Relaxed structures from a DFT study of N on As's site at the As core of the 90° Shockley partial in BAs (F-43m)

They can include metastable forms and reference structures, such as a clean host or a free molecule. Learned potentials proposed many of the starting structures, and made any amorphous part.

The defect in the dipole's cell (As287B288N, charge +2), relaxed in r2SCAN:
576
Lattice="16.5858 -16.6472 0.0114 18.557 16.6472 -0.0169 0 0 13.5337" pbc="T T T"
As 17.323 -14.204 0.035
B 19.24 -13.496 0.029
As 13.279 -11.45 0.023
As 19.149 -11.422 0.019
B 15.232 -10.742 0.022
B 21.069 -10.7 0.009
As 9.28 -8.691 0.016
As 15.197 -8.658 0.015
As 21.04 -8.645 0.006
B 11.251 -7.972 0.004
B 17.155 -7.967 0.011
As 17.176 -5.889 0.009
B 7.262 -5.178 0.011
B 13.259 -5.177 0.006
B 19.138 -5.203 0.002
B 24.94 -5.233 0
As 30.618 -3.184 0.043
As 7.19 -3.081 0.006
As 13.34 -3.085 0.006
As 19.222 -3.127 0.001
B 3.219 -2.431 0.032
B 15.352 -2.412 0.003
B 26.835 -2.225 0.031
As 32.3 -0.373 0.045
As 15.576 -0.335 0.017
B 0.987 0.355 0.049
As 17.794 2.427 0.001
As 29.996 2.362 0.029
As 6.488 2.489 0.008
As 12.065 2.557 0.019
B 25.823 3.018 0.004
B 19.784 3.116 -0.005
B 31.935 3.119 0.021
B 13.999 3.188 0.001
As 25.845 5.123 0.001
As 14.079 5.241 0.006
As 19.892 5.192 0
B 27.836 5.83 0.006
B 16.023 5.913 0.001
B 21.877 5.867 0.001
As 10.253 7.993 -0.008
As 16.054 7.976 0.008
As 21.909 7.956 0.004
B 23.88 8.643 0.008
B 12.187 8.669 0.012
B 17.998 8.666 0.004
As 12.17 10.721 0.034
As 17.976 10.739 0.01
As 23.862 10.744 0.005
B 14.098 11.408 0.015
B 19.919 11.432 0.008
As 19.836 13.51 0.013
B 15.934 14.192 0.021
As 2.986 -0.339 0.075
B 30.319 0.291 0.085
B 6.74 0.392 0.08
B 11.606 0.57 0.286
B 9.951 0.561 0.983
B 26.307 0.103 1.125
As 9.324 2.545 1.529
As 10.302 -3.008 1.592
As 24.317 -0.462 1.593
As 26.798 2.178 1.631
B 7.365 5.971 1.641
As 14.404 -14.214 1.727
B 16.333 -13.502 1.725
As 16.232 -11.428 1.714
As 22.038 -11.393 1.693
B 12.254 -10.792 1.712
B 18.17 -10.731 1.709
As 12.234 -8.677 1.701
As 18.134 -8.658 1.703
As 23.937 -8.637 1.677
B 8.291 -7.977 1.709
B 14.207 -7.972 1.707
B 20.076 -7.962 1.697
B 25.879 -7.978 1.687
As 14.227 -5.874 1.705
As 20.094 -5.898 1.695
As 25.877 -5.937 1.692
As 8.29 -5.848 1.698
B 16.208 -5.193 1.701
B 22.042 -5.221 1.686
B 27.781 -5.202 1.713
B 10.278 -5.133 1.652
As 22.112 -3.159 1.684
As 4.243 -3.107 1.724
As 16.294 -3.11 1.703
As 27.755 -3.119 1.739
B 24.057 -2.515 1.678
B 29.691 -2.482 1.74
B 6.203 -2.369 1.732
B 12.382 -2.354 1.679
B 18.283 -2.425 1.692
As 18.488 -0.351 1.685
B 20.491 0.336 1.654
B 33.231 0.349 1.721
B 14.693 0.369 1.719
As 14.9 2.449 1.697
As 20.749 2.405 1.679
As 3.636 2.455 1.714
B 28.885 2.958 1.691
B 16.862 3.132 1.692
B 22.788 3.059 1.676
B 5.518 3.196 1.689
B 11.176 3.306 1.678
As 28.83 5.098 1.696
As 16.967 5.205 1.694
As 22.864 5.152 1.687
As 11.205 5.317 1.69
B 24.867 5.811 1.704
B 18.931 5.893 1.691
B 13.14 5.951 1.691
As 24.881 7.937 1.7
As 13.156 7.996 1.701
As 18.968 7.971 1.696
B 15.091 8.671 1.698
B 20.93 8.659 1.695
As 15.069 10.729 1.706
As 20.912 10.745 1.699
B 16.997 11.428 1.702
B 22.869 11.45 1.699
As 16.915 13.498 1.707
B 18.835 14.204 1.704
As 18.617 16.294 1.713
As 29.393 -0.451 1.778
As 12.731 -0.277 1.764
B 3.962 0.375 1.775
As 6.028 -0.27 1.87
As 9.847 -0.231 3.022
B 8.347 3.273 3.246
B 9.395 -2.305 3.291
As 21.409 -0.376 3.336
B 23.397 0.27 3.296
As 8.331 5.303 3.317
As 17.328 -14.202 3.417
B 19.242 -13.492 3.413
As 13.283 -11.448 3.404
As 19.148 -11.423 3.402
B 15.235 -10.742 3.403
B 21.071 -10.719 3.39
As 9.279 -8.701 3.396
As 15.201 -8.658 3.397
As 21.038 -8.66 3.389
B 11.247 -7.965 3.388
B 17.158 -7.967 3.393
B 22.971 -7.975 3.372
As 17.18 -5.889 3.391
As 22.979 -5.932 3.381
As 11.255 -5.841 3.369
B 24.919 -5.297 3.381
B 13.248 -5.163 3.395
B 19.141 -5.2 3.384
B 7.31 -5.121 3.398
As 24.946 -3.273 3.384
As 30.634 -3.183 3.418
As 13.308 -3.062 3.404
As 19.229 -3.127 3.381
As 7.295 -2.979 3.395
B 3.204 -2.434 3.409
B 15.337 -2.405 3.397
B 21.194 -2.448 3.37
As 32.337 -0.366 3.416
As 2.971 -0.341 3.425
As 15.557 -0.328 3.434
B 30.365 0.305 3.399
B 0.995 0.358 3.412
B 11.787 0.398 3.437
B 17.566 0.355 3.397
As 23.75 2.323 3.376
As 17.801 2.428 3.384
As 29.985 2.369 3.395
As 12.029 2.489 3.369
As 6.463 2.556 3.395
B 25.859 2.868 3.397
B 19.794 3.113 3.372
B 31.932 3.121 3.394
B 13.975 3.153 3.382
As 25.867 5.052 3.391
As 14.065 5.223 3.384
As 19.898 5.193 3.379
B 27.844 5.812 3.389
B 16.015 5.901 3.383
B 21.886 5.868 3.376
B 10.251 5.978 3.369
As 10.253 8.012 3.38
As 16.049 7.967 3.387
As 21.918 7.963 3.382
B 12.188 8.681 3.382
B 17.994 8.66 3.387
B 23.896 8.659 3.385
As 12.174 10.734 3.392
As 17.973 10.733 3.391
As 23.888 10.775 3.385
B 14.105 11.41 3.401
B 19.915 11.428 3.39
As 19.828 13.505 3.393
B 15.948 14.194 3.401
B 26.838 -2.552 3.512
B 6.915 0.558 3.689
As 26.586 -0.538 3.763
B 8.564 0.551 4.397
As 24.305 -0.556 4.927
As 9.192 2.521 4.929
As 10.289 -3.007 5.039
B 20.503 0.339 5.039
B 7.37 5.956 5.028
As 14.398 -14.218 5.111
B 16.33 -13.506 5.109
As 16.23 -11.431 5.099
As 22.034 -11.387 5.093
B 12.279 -10.757 5.094
B 18.167 -10.735 5.093
As 12.249 -8.659 5.082
As 18.131 -8.662 5.088
As 23.938 -8.647 5.064
B 8.291 -7.984 5.087
B 14.216 -7.962 5.087
B 20.071 -7.969 5.079
B 25.876 -7.979 5.08
As 8.289 -5.856 5.085
As 14.235 -5.871 5.082
As 20.088 -5.907 5.078
As 25.879 -5.943 5.088
B 27.816 -5.289 5.119
B 16.215 -5.192 5.08
B 22.031 -5.237 5.069
B 10.272 -5.135 5.065
As 27.805 -3.259 5.149
As 22.094 -3.185 5.067
As 4.223 -3.125 5.093
As 16.305 -3.113 5.08
B 24.032 -2.564 5.059
B 29.677 -2.502 5.11
B 6.163 -2.372 5.086
B 18.293 -2.424 5.07
B 12.334 -2.349 5.113
As 29.527 -0.407 5.103
As 18.512 -0.35 5.072
B 33.267 0.348 5.101
B 3.842 0.371 5.134
B 14.575 0.377 5.135
As 27.003 2.304 5.148
As 14.885 2.449 5.085
As 20.747 2.41 5.062
As 3.631 2.461 5.096
B 16.859 3.128 5.072
B 22.773 3.072 5.053
B 28.962 3.07 5.1
B 5.52 3.212 5.092
B 11.127 3.183 5.052
As 11.178 5.248 5.059
As 16.965 5.204 5.076
As 22.859 5.158 5.065
As 28.879 5.159 5.085
B 24.863 5.809 5.07
B 13.119 5.919 5.069
B 18.932 5.889 5.071
As 24.88 7.934 5.071
As 13.144 7.978 5.076
As 18.967 7.966 5.077
B 15.087 8.652 5.078
B 20.929 8.652 5.075
As 15.072 10.708 5.083
As 20.907 10.737 5.079
B 16.998 11.423 5.084
B 22.863 11.437 5.077
As 16.924 13.494 5.089
B 18.846 14.202 5.09
As 18.653 16.296 5.097
As 5.793 -0.288 5.177
As 12.498 -0.256 5.236
B 27.571 0.27 5.34
As 8.667 -0.264 6.405
B 9.143 -2.336 6.667
As 21.438 -0.376 6.716
B 23.477 0.289 6.673
As 23.759 2.357 6.728
B 8.344 3.252 6.657
As 8.322 5.285 6.718
B 10.249 5.948 6.747
As 17.326 -14.205 6.806
B 19.241 -13.496 6.799
As 13.282 -11.446 6.791
As 19.149 -11.423 6.787
B 15.234 -10.741 6.791
B 21.068 -10.703 6.777
As 9.281 -8.69 6.783
As 15.199 -8.656 6.782
As 21.039 -8.648 6.774
B 11.252 -7.971 6.77
B 17.157 -7.966 6.778
B 22.977 -7.965 6.756
As 11.268 -5.857 6.751
As 17.177 -5.887 6.776
As 22.99 -5.914 6.764
B 24.935 -5.258 6.778
B 7.262 -5.18 6.776
B 13.259 -5.176 6.773
B 19.14 -5.201 6.768
As 24.972 -3.206 6.781
As 30.645 -3.218 6.784
As 7.189 -3.081 6.773
As 13.34 -3.084 6.772
As 19.226 -3.125 6.767
B 3.22 -2.431 6.801
B 15.352 -2.411 6.767
B 21.196 -2.447 6.752
As 32.366 -0.373 6.789
As 15.579 -0.334 6.779
B 30.423 0.293 6.781
B 0.997 0.355 6.831
B 6.738 0.391 6.848
B 17.566 0.354 6.753
As 17.798 2.427 6.763
As 29.997 2.366 6.801
As 6.486 2.487 6.776
As 12.065 2.558 6.784
B 25.834 2.996 6.777
B 19.791 3.115 6.754
B 31.938 3.121 6.794
B 13.998 3.19 6.766
As 25.852 5.112 6.769
As 14.077 5.245 6.77
As 19.895 5.191 6.763
B 27.841 5.83 6.77
B 16.022 5.913 6.766
B 21.882 5.863 6.76
As 10.254 7.985 6.757
As 16.053 7.974 6.773
As 21.91 7.952 6.767
B 12.194 8.646 6.776
B 23.884 8.633 6.768
B 17.998 8.664 6.77
As 12.186 10.685 6.795
As 17.976 10.736 6.777
As 23.863 10.739 6.768
B 14.11 11.38 6.773
B 19.919 11.431 6.775
As 19.837 13.509 6.782
B 15.949 14.181 6.782
B 26.915 -2.587 6.866
As 2.992 -0.339 6.85
B 11.606 0.57 7.052
As 27.233 -0.596 7.174
B 9.95 0.56 7.75
As 9.323 2.544 8.296
As 23.933 -8.649 8.445
B 10.278 -5.133 8.419
As 10.302 -3.008 8.358
B 12.382 -2.354 8.445
As 29.481 -0.559 8.375
As 18.48 -0.35 8.447
As 24.236 -0.411 8.424
B 20.477 0.338 8.414
As 20.744 2.407 8.442
B 22.782 3.067 8.439
B 11.176 3.304 8.445
B 7.362 5.962 8.408
As 14.399 -14.219 8.5
B 16.33 -13.505 8.496
As 16.23 -11.431 8.483
As 22.037 -11.397 8.461
B 12.251 -10.791 8.48
B 18.168 -10.733 8.477
As 12.232 -8.676 8.469
As 18.133 -8.659 8.47
B 8.291 -7.977 8.475
B 14.206 -7.972 8.474
B 20.075 -7.963 8.464
B 25.875 -8.002 8.457
As 25.875 -5.971 8.466
As 14.226 -5.875 8.472
As 20.093 -5.897 8.462
As 8.29 -5.847 8.464
B 27.806 -5.32 8.515
B 16.207 -5.193 8.467
B 22.042 -5.22 8.453
As 22.111 -3.151 8.451
As 4.243 -3.109 8.491
As 16.291 -3.11 8.468
B 29.705 -2.586 8.488
B 24.063 -2.496 8.462
B 6.202 -2.37 8.499
B 18.278 -2.425 8.454
As 12.731 -0.276 8.528
B 33.219 0.342 8.5
B 3.963 0.373 8.549
B 14.694 0.371 8.482
As 26.737 2.302 8.526
As 3.637 2.453 8.483
As 14.9 2.451 8.461
B 28.868 2.967 8.482
B 16.863 3.132 8.456
B 5.517 3.193 8.457
As 28.825 5.107 8.466
As 16.967 5.205 8.459
As 22.86 5.157 8.452
As 11.205 5.315 8.458
B 24.864 5.812 8.473
B 13.141 5.947 8.461
B 18.931 5.892 8.455
As 24.88 7.938 8.465
As 13.158 7.989 8.475
As 18.967 7.969 8.462
B 15.093 8.665 8.467
B 20.93 8.657 8.459
As 15.072 10.72 8.476
As 20.911 10.742 8.466
B 16.997 11.423 8.471
B 22.869 11.447 8.464
As 16.918 13.492 8.476
B 18.833 14.2 8.475
As 18.611 16.291 8.494
As 27.8 -3.295 8.555
As 6.029 -0.271 8.64
B 26.194 0.274 8.675
As 9.848 -0.231 9.789
B 8.347 3.271 10.014
B 22.966 -7.983 10.139
As 22.97 -5.942 10.147
As 11.254 -5.84 10.137
B 24.91 -5.317 10.147
As 24.924 -3.298 10.149
As 19.216 -3.13 10.145
B 21.176 -2.448 10.134
B 9.396 -2.305 10.058
As 21.345 -0.372 10.118
B 23.297 0.295 10.084
As 17.797 2.428 10.15
As 12.03 2.489 10.137
B 19.789 3.115 10.138
As 19.895 5.194 10.146
As 8.331 5.299 10.085
B 21.882 5.872 10.144
B 10.251 5.971 10.138
As 21.916 7.966 10.149
As 17.326 -14.206 10.186
B 19.24 -13.495 10.181
As 13.271 -11.459 10.173
As 19.146 -11.427 10.169
B 15.227 -10.75 10.171
B 21.068 -10.722 10.158
As 9.276 -8.696 10.166
As 15.196 -8.664 10.165
As 21.035 -8.665 10.156
B 11.245 -7.964 10.156
B 17.154 -7.972 10.16
As 17.175 -5.893 10.157
B 13.247 -5.163 10.162
B 19.136 -5.203 10.15
B 7.31 -5.12 10.165
As 30.636 -3.201 10.203
As 13.307 -3.062 10.17
As 7.295 -2.979 10.162
B 26.82 -2.593 10.238
B 3.201 -2.436 10.178
B 15.335 -2.405 10.163
As 32.248 -0.383 10.166
As 2.965 -0.344 10.199
As 15.553 -0.328 10.2
B 30.185 0.29 10.181
B 0.985 0.355 10.187
B 11.789 0.398 10.204
B 17.559 0.355 10.163
As 23.711 2.351 10.161
As 29.947 2.365 10.169
As 6.464 2.554 10.163
B 25.81 2.968 10.239
B 31.913 3.104 10.164
B 13.976 3.152 10.15
As 25.843 5.101 10.196
As 14.066 5.222 10.154
B 27.834 5.82 10.165
B 16.015 5.9 10.151
As 10.253 8.001 10.153
As 16.049 7.967 10.159
B 12.192 8.659 10.171
B 17.994 8.659 10.155
B 23.893 8.664 10.152
As 12.18 10.702 10.2
As 17.971 10.733 10.162
As 23.887 10.777 10.151
B 14.103 11.394 10.176
B 19.913 11.427 10.158
As 19.825 13.503 10.163
B 15.936 14.184 10.169
As 26.513 -0.593 10.535
B 6.918 0.557 10.457
B 8.566 0.551 11.165
As 24.213 -0.566 11.669
As 9.192 2.521 11.697
As 12.242 -8.667 11.849
As 23.937 -8.647 11.831
B 20.068 -7.972 11.845
B 25.875 -7.979 11.848
As 14.232 -5.875 11.849
As 20.082 -5.911 11.844
B 16.212 -5.195 11.847
B 22.024 -5.242 11.833
B 10.272 -5.133 11.832
As 22.07 -3.191 11.827
As 16.301 -3.115 11.847
As 10.29 -3.006 11.806
B 24 -2.577 11.813
B 18.286 -2.425 11.839
As 18.49 -0.35 11.846
B 20.466 0.342 11.82
As 20.729 2.414 11.835
B 16.858 3.127 11.84
B 22.747 3.087 11.834
B 11.128 3.182 11.821
As 11.179 5.246 11.829
As 16.965 5.203 11.844
As 22.849 5.172 11.84
B 13.121 5.915 11.844
B 18.931 5.889 11.839
B 7.369 5.956 11.795
As 18.967 7.966 11.845
As 24.872 7.955 11.847
B 20.928 8.653 11.844
As 20.907 10.737 11.847
B 22.862 11.437 11.844
As 14.385 -14.222 11.876
B 16.322 -13.512 11.873
As 16.225 -11.436 11.865
As 22.035 -11.388 11.86
B 12.265 -10.771 11.863
B 18.164 -10.738 11.86
As 18.128 -8.665 11.854
B 8.288 -7.979 11.857
B 14.211 -7.968 11.853
As 8.289 -5.853 11.853
As 25.873 -5.944 11.857
B 27.791 -5.25 11.903
As 27.767 -3.194 11.936
As 4.223 -3.125 11.859
B 29.661 -2.501 11.884
B 6.163 -2.372 11.854
B 12.335 -2.349 11.881
As 29.405 -0.435 11.944
As 5.795 -0.288 11.944
B 33.189 0.341 11.868
B 3.844 0.37 11.898
B 14.575 0.376 11.904
As 14.885 2.447 11.853
As 3.632 2.46 11.863
B 28.926 3.038 11.88
B 5.521 3.212 11.859
As 28.858 5.14 11.855
B 24.847 5.847 11.856
As 13.146 7.972 11.858
B 15.086 8.655 11.851
As 15.068 10.714 11.863
B 16.993 11.425 11.855
As 16.913 13.499 11.863
B 18.836 14.202 11.858
As 18.612 16.292 11.86
As 12.498 -0.256 12.004
As 26.954 2.251 11.953
B 27.386 0.083 12.292
As 8.669 -0.264 13.172
B 9.143 -2.335 13.434
B 23.455 0.282 13.433
B 8.345 3.255 13.424
B 22.979 -7.956 13.521
As 11.268 -5.858 13.518
As 22.992 -5.903 13.529
As 24.972 -3.175 13.522
B 21.19 -2.452 13.521
N 26.822 -0.643 13.524
As 21.422 -0.38 13.479
B 17.56 0.353 13.529
As 23.748 2.357 13.494
As 8.323 5.288 13.485
B 10.25 5.955 13.515
